According to LDA, the (110) surface of Ni in Fm-3m (7.3 Å film) has a net magnetic moment μ of 0.67 μB/atom.

At the vdW-DF-cx level, a two-dimensional structure of CdI2-type CoO2 (N = 3 layers) shows a net magnetic moment μ of 0.22 μB/atom.